First-principles data

[LDA] InB₃N₄ (No. 25) (remark: doubtful: it includes the strain energy of another functional's geometry): formation energy from the elements = -0.33 eV per atom
[PBE] Sr₂TiSnS₆ (No. 164) (remark: doubtful: it includes the strain energy of another functional's geometry): formation energy from the elements = -1.20 eV per atom
[RPBE] FeCoNi2 (Pmm2): formation energy from the elements = -0.07 eV per atom
[PBEsol] PdAuAg6 (P4/mmm): formation energy from the elements = -0.05 eV per atom
[r2SCAN] LiIr2Sn (Fm-3m): formation energy from the elements = -0.33 eV per atom
[PET-MAD-S 1.6+D3(BJ) (machine-learned potential)] elpasolite Cs₂AgSbCl₆: formation energy from the elements = -1.58 eV per atom
[r2SCAN] BaPbTi₂O₆ (No. 123): formation energy from the elements = -2.96 eV per atom
[PBE] Y₃Co₃As₄ (No. 220): formation energy from the elements = -0.75 eV per atom